Computed values

[HSE06@PBE] corundum-type In2O3 (space group R-3c), (0001) surface, 4.8 Å film: electron affinity = 4.12 eV [observed: In2O3 (Ia-3): electron affinity = 4.3 eV]
[GGA-PBEsol] Al₅PAs₃Sb (space group No. 160), (112̄0) surface, 4.0 Å film: electron affinity = 3.80 eV
[HSE06@PBE] Pb₃Se₂Te (space group No. 71), (001) surface, 19.8 Å film: electron affinity = 4.02 eV
[GGA-PBE] ordered W₀.₅Mo₀.₅Te₂ (space group No. 51), 2D sheet, 1 layer: electron affinity = 3.66 eV
[HSE] wurtzite mercuric telluride, (112̄0) surface, 9.2 Å film: electron affinity = 3.98 eV [observed: HgTe (F-43m): electron affinity = 5.5 eV]
[PBEsol+D3] InAlPAs (space group No. 160), (112̄0) surface, 4.1 Å film: electron affinity = 3.53 eV
[GGA-PBEsol] Cd₃HgSeTe₃ (space group No. 160), (112̄0) surface, 9.1 Å film: electron affinity = 4.13 eV
[HSE06@PBE] ordered Ga₀.₅Al₀.₅Sb (space group No. 160), (112̄0) surface, 4.4 Å film: electron affinity = 3.56 eV
[PBEsol+D3] In₃AlGa₂P₃As₃ (space group No. 8), (010) surface, 12.2 Å film: electron affinity = 3.98 eV
[PBE0@PBE] vacancy-ordered double perovskite Cs2PbCl6 (space group Fm-3m), (111) surface, 6.3 Å film: electron affinity = 4.85 eV
[GGA-PBEsol] WSSe, chromium-for-tungsten substitution (Cr_W) in a sheet, 25% Cr (remark: doubtful): electron affinity = 3.88 eV
[PBE0@PBE] MgO (magnesia), (110) surface, 9.0 Å film: electron affinity = 2.07 eV [observed: MgO (Fm-3m): electron affinity = 1 eV]
[r²SCAN] HfO₂ (hafnia), (001) thin film, about 10 Å thick, with Se for the outermost O: electron affinity = 3.96 eV
[r²SCAN] BiSbTe₃ (space group No. 160), 2D sheet, 2 layers (remark: doubtful): electron affinity = 4.23 eV
[GGA-PBEsol] WMoS₃Se, 2D sheet (remark: doubtful): electron affinity = 4.06 eV
[r²SCAN] InGa₂As₂Sb (space group No. 156), (112̄0) surface, 6.4 Å film: electron affinity = 4.57 eV
[GGA-PBEsol] ordered Na₂S₀.₅Se₀.₅ (space group No. 123), (101) surface, 7.7 Å film: electron affinity = 1.81 eV
[HSE06@PBE] ZnSiN₂ (zinc silicon nitride) (space group No. 160), (112̄0) surface, 7.6 Å film: electron affinity = 4.01 eV
[HSE06@PBE] w-BN (space group P63mc), (11-20) surface, 6.4 Å film: electron affinity = 2.25 eV [observed: BN (cubic, F-43m): electron affinity = -0.3 eV]
[GGA-PBE] ordered Al₀.₅Ga₀.₅N (space group No. 115), (100) surface, 7.9 Å film: electron affinity = 3.64 eV
[GGA-PBE] InGaAsSb (space group R3m), (11-20) surface, 6.6 Å film: electron affinity = 4.39 eV
[HSE06@PBE] Cd3SSeTe (space group Imm2), (010) surface, 11.1 Å film: electron affinity = 4.18 eV
[r²SCAN] monoclinic silver(I) carbonate, (001) surface, 4.9 Å film: electron affinity = 4.12 eV
[LDA] ZnO (zinc(II) oxide), (101̄0) surface, 14.2 Å film: electron affinity = 5.44 eV [observed: electron affinity = 4.6 eV (single crystal, (10-10) face, sputtered and annealed, extrapolated to time zero after annealing, ARUPS)]
[GGA-PBE] ordered In₀.₄Ga₀.₆As (space group No. 119), (100) surface, 6.2 Å film: electron affinity = 4.60 eV
[GGA-PBEsol] Sn₂GeSeTe₂ (space group No. 156), (112̄0) surface, 8.5 Å film: electron affinity = 4.09 eV
[r²SCAN] TaVO₅ (space group No. 11), (010) surface, 9.3 Å film: electron affinity = 5.16 eV
[PBE+D3] hawleyite (cadmium sulphide), (110) surface, 8.2 Å film: electron affinity = 4.06 eV [observed: CdS (P63mc): electron affinity = 4.5 eV (n-type)]
[GGA-PBE] zinc-blende AlAs (space group F-43m), (110) surface, 4.1 Å film: electron affinity = 3.70 eV [observed: AlAs (F-43m): electron affinity = 3.5 eV (300 K)]
[HSEsol] InGaNAs, (112̄0) thin film, about 7 Å thick (on the ordered crystal's own axes), with Sb for the outermost As: electron affinity = 4.35 eV
[GGA-PBE] SiSe₂ (silicon diselenide) (space group No. 122), (110) surface, 10.6 Å film: electron affinity = 4.22 eV
[HSE03] ordered Cd₀.₅Mg₀.₅O (space group No. 166), (101̄0) surface, 4.5 Å film: electron affinity = 4.58 eV